Calculated properties

crystal  symmetry  system  theory  vacuum work function [eV]
Pt4AuCu  P4/mmm  (101) surface, 10.7 Å film  HSE06  5.18